Simulation summary

| Crystal | Space group | Case | Method | Result |
|---|---|---|---|---|
| CoSi₂ | Fm-3m | - | r²SCAN | average Bader atomic charge, Co -1.16 e; average Bader atomic charge, Si 0.58 e |
| P21/c Hf₀.₅Zr₀.₅O₂ with 9.38% of the cations replaced by Co, charge-balanced by O vacancies at 4.69% site concentration | - | stress-free, one quasi-random Zr15Hf14Co3O61 cell | r²SCAN+rVV10 | average QTAIM atomic charge of Co 1.37 e; average QTAIM atomic charge of Hf 2.71 e; average QTAIM atomic charge of Zr 2.68 e; average QTAIM atomic charge of O -1.35 e |